First-principles data

When the gas-phase reaction PF2 → PF + F is calculated with ωB97M(2)//PBE0-D3(BJ), the reaction enthalpy for bond cleavage at 298 K is 494.6 kJ mol⁻¹. When dissociative electron attachment to gas-phase As(O)H2 yielding H⁻ and As(O)H is calculated with ωB97M-V//ωB97X-D3(BJ) (remark: not checked against measurements), the thermodynamic threshold (T = 0 K) is 0.88 eV. When an MFM capacitor at V = 0 (film: Pca21 Hf0.5Zr0.5O2 (111), both electrodes: Ru (0001)) (6 cation planes thick, ordered alloy, hcp Ru strained to fit the film, abrupt single-domain model, polarization counted from cubic fluorite, with 1/4 O removed for each outermost cation at its top interface, polarized away from the top interface) is calculated with r2SCAN+rVV10 (remark: not checked against measurements), the out-of-plane electric field Ez inside the film (negative if antiparallel to P) is 2.5 MV/cm. We ran r2SCAN+rVV10 on Hf-substituted wurtzite GaN (cation-site fraction 6.25%) with compensating cation vacancies (cation-site fraction 2.08%) (stress-free, one quasi-random Ga44Hf3N48 cell, lowest unconstrained path found for polarization reversal in 48 formula units) and found that its V‡ per cation site is 23.57 Å3, its axial ratio c/a at the transition state is 1.633 and its calculated band gap (at the transition state) is 1.36 eV. When the point defect C_O in β-gallium oxide in #12 (on the O site with 3 Ga neighbours at a mean 1.87 Å, net spin 1 μB at charge +5 and 0 μB at charge +4) is calculated with r2SCAN + one-dimensional multiphonon theory with HSE06 coupling (remark: it has rearranged away from the named sites; the same atoms are lower as another defect; an unsure charge correction; one vibration describes it poorly; one charge would lose its carrier to a band; other routes probably dominate; depends on where the coupling is taken; such values missed their lab check badly, and real capture can be far faster), the direct non-radiative multiphonon capture cross-section for electrons at 300 K, defect initially in charge state +5 is 7.7e-18 cm². We ran scalar-relativistic CCSD(T) on an isolated Mn⁰–Ir⁰ atom pair (lowest electronic state found, relative to the separate atoms) (remark: not checked against measurements; lacks spin-orbit coupling, which matters here) and found that its interaction potential at an internuclear distance of 1.6 Å is 5.418 eV and its interaction potential at an internuclear distance of 2 Å is -0.884 eV. We ran CCSD(T)//PBE0-D3(BJ) on the gas-phase reaction SnMe3(NHtBu) → SnMe3(NH2) + Me2C=CH2 (remark: not checked against measurements) and found that its ΔH^‡(298 K), single step is 267.4 kJ mol⁻¹. When anatase TiO2 co-doped with 1 Zn substituting for Ti and 2 interstitial H per 8 formula units (lowest arrangement found, stress-free, space group P1, the ideal anatase cell's axes a ≤ b) is calculated with DFT-LDA (remark: the same calculation in r2SCAN+rVV10 missed its lab check), the wavenumber of the soft transverse optical phonon polarised along a is 126 cm-1, the wavenumber of the soft transverse optical phonon polarised along b is 128 cm-1, the soft-mode frequency (E ∥ c) is 295 cm-1, the relative weight of the soft mode in the phonon part of the permittivity (E ∥ a) is 0.16, the Δε_soft/ε_ion along b is 0.15 and the soft-mode fraction of the ionic dielectric tensor component ε_ion,cc is 0.28. We ran DD-PBE0 on HSE06 geometries on the C_Si–C_Si pair in low quartz (silica) (charge +1, spin 1/2, about C1 symmetry, nucleus: Si with 4 O at 1.60 to 1.66 Å, 1.66 Å from the atom with the most spin) (remark: the isotropic part lacks core polarization) and found that its isotropic HFCC of ²⁹Si is 42.3 MHz and its silicon-29 dipolar hyperfine coupling constant (A∥ − A_iso)/2 is -0.66 MHz. When the reaction Al* + F* + CH4(g) → Al(CH3)* + HF(g) at a top Al atom (originally bonded to 5 F) on α-AlF3(01-12) at the pentacoordinated surface site (1.92 nm² cell) is calculated with RPBE//r2SCAN+rVV10 (remark: not checked against measurements; a state may be metastable), the reaction energy of ligand uptake is 2.83 eV. When an O atom (bonded to 1 In and 3 Zn; 3.18 Å from the defect) at interstitial H (charge -1; as a hydroxyl; nearest metals Zn at 2.3 Å, Zn at 2.3 Å, In at 2.5 Å, Zn at 2.6 Å and Zn at 2.6 Å) in amorphous ternary oxide containing indium and zinc in a mole ratio of 1 to 5 is calculated with HSE06 on r2SCAN geometries (remark: such values missed their lab check; a learned potential made the glass; it may ionize in a larger cell; metals trap two of the electrons, and in HSE06 such forms are almost never as stable as charge +1; includes a lasting rearrangement of the glass), the ¹⁷O quadrupole coupling C_Q (eQV_zz/h) is 2.59 MHz. We ran HSE06 on r2SCAN geometries on a Zn atom (bonded to 4 O; 2.50 Å from the defect) at interstitial H (charge -1; as a hydroxyl; nearest metals Ga at 2.3 Å, In at 2.4 Å, In at 2.4 Å, Zn at 2.5 Å and Ga at 2.5 Å) in non-crystalline In–Ga–Zn oxide with [In]:[Ga]:[Zn] = 2:2:1 (remark: such values missed their lab check; a learned potential made the glass; it may ionize in a larger cell; metals trap two of the electrons, and in HSE06 such forms are almost never as stable as charge +1) and found that its ⁶⁷Zn C_Q is 31.2 MHz. When O interstitial in amorphous In-Ga-O (In:Ga = 1:2) (charge 0, as a peroxide ion, with O bonded to Ga at 1.91 Å, Ga at 1.94 Å, and O bonded to Ga at 1.99 Å, Ga at 2.03 Å) is calculated with r2SCAN meta-GGA (remark: a learned potential made the glass), the O–O bond distance is 1.455 angstrom, the highest harmonic vibrational frequency of the defect atoms (host fixed) is 947 cm-1 and the mean q_Bader of that O is -0.71 e. When interstitial B in zinc-blende GaAs in F-43m (in the lowest form on its migration path) is calculated with DFT (PBEsol) (remark: a rival form or path lies close; the same calculation in r2SCAN missed its lab check), the lowest eigenvalue of the elastic dipole tensor in charge state -1, with the Fermi level at the VBM (positive for lattice expansion) is -1.7 eV, the intermediate principal component of the defect elastic dipole in charge state -1, Fermi energy at the valence-band maximum, positive for a defect that expands the host is 2.2 eV and the largest eigenvalue of the defect force-dipole tensor at charge -1, with the Fermi level at the valence band edge (positive when the defect expands the lattice) is 12.8 eV. When the first intermediate in the aqueous cleavage of the Si-O bond of Si(OH)2F-OSiH3 (a cluster model of SiO2) by acetic acid (3 further explicit waters, etchant at 1 mol/L, associative path; at this point: adduct) is calculated with B3LYP-D4/C-PCM, the Si-O bond distance (bond to the leaving group) is 1.653 angstrom. We ran r2SCAN on HSE06 geometries on C on O's site next to F on O's site in monoclinic HfO2 in P21/c (charge 0, spin 1/2, on the O site with 4 Hf at a mean 2.20 Å and the O site with 3 Hf at a mean 2.08 Å, about C1 symmetry, nucleus: C with 4 Hf at 2.18 to 2.24 Å, part of the defect and with the most spin) (remark: this charge is never the stable one; in a test radical the isotropic part was over 25% off the all-electron value) and found that its isotropic ¹³C hyperfine coupling constant is 70.7 MHz and its anisotropic ¹³C HFC A_aniso (A∥ = A_iso + 2A_aniso) is 59.1 MHz. We ran RPBE//rev-vdW-DF2 on the reaction cyclo[C(CHCH)CHCHCHCH]* → cyclo[C(CHC)CHCHCHCH]* + H* on Co(0001) (remark: not checked against measurements) and found that its reaction energy with each species adsorbed separately is 0.03 eV. We ran ωB97M-V//ωB97X-D3(BJ) on the gas-phase dissociative electron attachment e⁻ + n-C3F7I → CF2ICF2⁻ (as loosely held pieces) + CF3 (parent molecule: heptafluoro-1-iodopropane) (remark: not checked against measurements) and found that its thermodynamic threshold (T = 0 K) is 0.75 eV. When an O atom (bonded to 1 Ga and 2 Zn; 3.91 Å from the defect) at an O vacancy (charge +2; the missing O was bonded to 2 In and 1 Zn; nearest metals Zn at 2.4 Å, Zn at 2.8 Å, In at 2.9 Å, Ga at 3.9 Å and Zn at 4.0 Å) in reduced-density amorphous InGaZnO4 (ρ = 4.75 g cm⁻³) is calculated with LAK on r2SCAN geometries (remark: such values missed their lab check; a learned potential made the glass; includes a lasting rearrangement of the glass), the ¹⁷O quadrupole coupling C_Q (eQV_zz/h) is 3.92 MHz. We ran rev-vdW-DF2 on the reaction Rh(acac)(CO)2* + O* → Rh(CO)2* + CH3C(O)2CHC(CH3)O* on Rh(111) (acac: acetylacetonate) (remark: the saddle is only one stage's, and another may be higher; DFT didn't follow the whole path) and found that its Rh-O separation at the saddle point for the dissociating bond is 2.07 angstrom, its C-O separation at the saddle point for the nascent bond is 1.72 angstrom, its transition-state imaginary-mode wavenumber with immobile slab atoms, sign dropped is 327 cm-1, its net Bader charge of the adsorbate at the transition state is -0.97 e and its ZPE correction to Ea,fwd is -0.03 eV. We ran HSE06-D3(BJ)//r2SCAN+rVV10 on the etch step Cl2(g) → Cl (on 1 O and 2 Sr) + Cl (on 2 Sr) (Cl2 breaking its Cl-Cl bond) on bare tetragonal SrTiO3(001), SrO-ended (1.21 nm² cell) (remark: not checked against measurements) and found that its reaction energy ΔEr from the isolated reactants to the product is -2.29 eV. We ran harmonic transition-state theory on RPBE//rev-vdW-DF2 on the reaction IrO(EtCp)* → Ir(EtCp)* + O* on Ir(211) and found that its log10 of the forward rate constant in s⁻¹ at 200 °C is 8.6, its log10 of the forward rate constant in s⁻¹ at 300 °C is 9.4, its log10 of the forward rate constant in s⁻¹ at 400 °C is 9.9 and its base-10 logarithm of the per-site reverse rate constant in s⁻¹ at 300 °C and unit coverages is 0.5. We ran r2SCAN ΔSCF on r2SCAN+rVV10 geometries on a C atom (in C2H6N; bonded to 3 H and N; one of 2 alike) of the adsorbed product of the step Hf(NMe2)4 → Hf(NMe2)3* + NMe2* on bare r-TiO2(110) (rutile phase) (coverage 0.87 per nm²) (remark: its lab check passed, but had no case like this; the product may have lower forms) and found that its carbon 1s ionisation energy referred to the adsorbate-free surface's vacuum level after calibration against a single measured line is 291.22 eV. When the reaction SiH2(NEt2)2 → SiH(NEt2)2* + H* (SiH2(NEt2)2 = bis(diethylamino)silane) on bare Mo(110) (1.12 nm² cell) is calculated with rev-vdW-DF2//r2SCAN+rVV10 (remark: not checked against measurements), the reaction energy with the products still adsorbed, referenced to the separated reactants is -3.36 eV. When the perovskite phase of SrTiO3 ((110) film clamped to the lattice of SrNbO3, space group Cc) is calculated with DFT-LDA (remark: not checked against measurements; its symmetry isn't settled), the strain energy relative to the unstrained cell is 112.7 meV per formula unit, the average in-plane stress (tensile positive) is 9.1 GPa and the misfit strain um (biaxial, um > 0 for tension) is 3.19 %. We ran optB88-vdW//r2SCAN+rVV10 on the reaction GeH4 → GeH3* + H* on buckled-dimer p(2×2) phase of the clean (100) face of silicon (1.18 nm² cell) (remark: not checked against measurements) and found that its reaction energy with the products still adsorbed, referenced to the separated reactants is -2.23 eV. When the gas-phase ion-pair formation e⁻ + NF2Br → NF2⁺ + Br⁻ + e⁻ is calculated with ωB97M-V//ωB97X-D3(BJ) (remark: not checked against measurements), the thermodynamic threshold (T = 0 K) is 9.23 eV. We ran ωB97M-V//ωB97X-D3(BJ) on gaseous NEt (name: ethylnitrene) and found that its ground-state multiplicity is 3. We ran r2SCAN + Boltzmann transport with a constant mean free path on Y2MgCu2 in #127 (r2SCAN structure) (remark: this method missed its lab check; the mean Hall coefficient's sign depends on the scattering that is assumed; the bands' parts of the mean Hall coefficient nearly cancel, so unequal scattering could change even its sign) and found that its low-field ordinary Hall constant at 295 K for a field applied along the a direction (positive if hole-like) is -0.531 ×10⁻¹⁰ m³/C, its 295 K low-field ordinary Hall coefficient (B along c, electrons negative, holes positive) is 0.378 ×10⁻¹⁰ m³/C and its orientation-averaged normal Hall coefficient at 295 K (low field, negative for n-type conduction) is -0.228 ×10⁻¹⁰ m³/C. When a freestanding 1.05-nm-thick (110)-oriented thin film of rhodium aluminide (RhAl) in #221 (5 atomic layers, with 8 H atoms/nm² adsorbed in an ordered layer on the top face, 300 K, current along [1-10]) is calculated with r2SCAN meta-GGA (remark: not checked against measurements), the ballistic conductance per unit width G/W is 5.29 G₀/nm, the ballistic conductance per unit cross-sectional area is 0.389 ×10¹⁵ S/m², the ballistic conductance per unit area relative to bulk is 0.946, the conductivity ratio σ/σ_bulk assuming equal, constant relaxation times is 0.747 and the ballistic conductance ratio G/G_clean (same crystallographic direction) is 1.00. We ran transition-state theory on optB88-vdW//r2SCAN+rVV10 on the reaction Hf(OiPr)4 → C12H27HfO4* + H* (by C-H scission; Hf(OiPr)4 = tetraisopropoxohafnium) on bare C54-TiSi2(001) (1.57 nm² cell, gas at 10 Pa) (remark: r2SCAN+rVV10 missed its lab check on sticking probabilities; includes a rearrangement of the surface; the slab has a lower form; with estimated vibrations) and found that its Arrhenius activation energy for reaction from the adsorbed state (250 °C) is 0.96 eV and its common logarithm of the forward reaction rate coefficient (per second, from the adsorbed state) at 250 °C is 2.8. We ran RPBE//rev-vdW-DF2 on Al(CH3)2Cl on the Al-terminated CuAl2(001) slab (θ phase, initial N adatom density 10.9 per nm²) (1.46 nm² cell) (remark: the same calculation in rev-vdW-DF2 missed its lab check on clean surfaces; the surface itself rearranges; may include a further rebuilding of the surface) and found that its adsorption energy E_ads (negative = bound) is -1.30 eV.